Simulation summary

NiAl in No. 221, Ru-O pair (Ru on Ni's site and O off-centre on a vacant Ni site), CsCl type structure, 108-site supercell, 4.91 Å apart, on lattice sites 4.05 Å apart, sharing no host neighbours, O beside 4 Al and 1 Ni / r²SCAN / shortest O-Al distance: 1.98 Å / displacement of O off the lattice site: 1.16 Å